Ge$_{4}$C [R-3m]; PET-MAD-S 1.6 (machine-learned potential); E$_{form}$ 0.5 eV/atom
Al$_{2}$AgV [P4/mmm], (110) slab, 9.7 Å film; WC; electronic density of states near the Fermi level (within about 0.2 eV) 0.436 states/eV per atom
Al6P2As3Sb [Pmm2], neutral Al vacancy (site 2 of 6), 24-atom cell; PBEsol; mean outward NN displacement Δr around the defect -0.141 angstrom; maximum atomic displacement in the host lattice 0.200 angstrom
Pb2CdSnTe4 [P4mm]; vdW-DF2; electronic density of states near the Fermi level (within about 0.4 eV) 0.208 states/eV per atom
Ga$_{4}$Au$_{3}$Sr$_{2}$Sb [C222], $\mathrm{In_{Ga}}$ (site 1 of 3), 1 in 12; r2SCAN+SOC (remark: doubtful: it includes the strain energy of another functional's geometry); substitution energy E$_{sub}$ 0.1 eV
InGeS$_{3}$, $\mathrm{Te_{S}}$ in a sheet, 4.17% Te; HSE06; geometric thickness (center to center of the outermost atoms) 3.823 angstrom; average distance from the dopant site to its nearest neighbor 2.533 angstrom; relative variation of the area per atom 1.054 %
Rh$_{5}$NbSi [P4/mmm], $\mathrm{V_{Si}}^{×}$, 28-atom cell; HSE06; electronic density of states near the Fermi level (within about 0.4 eV) 0.580 states/eV per atom
Al$_{2}$NiRhLa [P4/nmm]; r2SCAN+rVV10; E$_{form}$ -0.7 eV/atom
InAl$_{2}$Si$_{3}$C$_{3}$N$_{3}$ [P31m]; SCAN+rVV10; directionally averaged hole effective mass (harmonic mean) 0.747 m0; enthalpy of mixing ΔH$_{mix}$ from the P3m1 end members AlSiCN and InSiCN -14.72 meV atom⁻¹
Co$_{6}$V$_{7}$ [R-3m], (10-11) slab, 8.0 Å film; HSE06; calculated band gap 0.0 eV
Ti8AlSb2 [C2/m]; PBEsol (remark: without LO-TO splitting); highest phonon wavenumber at q = 0 (without LO–TO splitting) 325 cm^-1
RhMnTe, (110)-cut slab, about 11 Å thick (on the ordered crystal's own axes); r2SCAN; electronic density of states near the Fermi level (within about 0.2 eV) 0.452 states/eV per atom; spin polarization near E$_{F}$ 65.40 %; maximum atom-resolved spin moment 4.212 μB
marcasite-type NiSe2 [Pnnm], (100) surface, 9.7 Å film; r2SCAN+rVV10; work function Φ 5.2 eV
NbTiGe [I4/mmm]; r2SCAN+SOC; electronic density of states near the Fermi level (within about 0.4 eV) 0.575 states/eV per atom
Bi2Sb2STe5 [Cm], Se substituting for Te (site 5 of 5), 1 in 15; LDA (remark: doubtful: it includes the strain energy of another functional's geometry); substitution energy E$_{sub}$ -0.1 eV
Ba4Zn2PNAs2 [Pm]; PET-OMAD-S (machine-learned potential); V/N 28 Å³ per atom
BiHgNaF$_{6}$ [P3], $\mathrm{V_{F}}^{×}$ (next to 2 Bi, 8 F, 1 Hg and 1 Na), 27-atom cell; r2SCAN; total spin magnetic moment of the cell 1 μB; maximum atom-resolved spin moment 0.327 μB
K$_{2}$Se$_{5}$ [C2/m], (110) slab, 12.3 Å film; PBEsol; electron affinity (EA) 2.7 eV
AuLaN [P4/nmm], $\mathrm{V_{Au}}^{×}$, 24-atom cell, from the pure elements; SCAN (remark: doubtful: it includes the strain energy of another functional's geometry); formation enthalpy 0.7 eV
SnTiSe$_{2}$Te$_{2}$ [P2/m], nanosheet, 1 layer; r2SCAN-L (remark: doubtful: the k-mesh, or the interpolation on it, may be too coarse); electronic density of states near the Fermi level (within about 0.2 eV) 0.283 states/eV per atom
VN [I41md], Pb substituting for V, 1 in 18; r2SCAN+rVV10; substitution energy E$_{sub}$ 9.2 eV
AlZnCa$_{6}$ [I4/mmm]; r2SCAN+rVV10 (remark: doubtful: it includes the strain energy of another functional's geometry); E$_{form}$ -0.1 eV/atom
ordered Ge$_{1.5}$Si$_{3.5}$C [P3m1], $\mathrm{Sb_{Ge}}$ (next to 1 Ge and 3 Si), 1 in 12; vdW-DF3-opt1; electronic density of states near the Fermi level (within about 0.4 eV) 0.142 states/eV per atom
Tm, (001)-cut slab, about 8 Å thick, with Zr for the outermost Tm; PBEsol; work function Φ 3.4 eV